At the r²SCAN+rVV10 level, a (10-1) slab of HgPd3Te4 (space group C2/m) shows a specific surface energy of 0.4 J/m^2.

According to r²SCAN+rVV10, a (201) slab of PBr5 (phosphorus(V) bromide) (space group P4/nmm) has a specific surface energy of 0.1 J/m^2.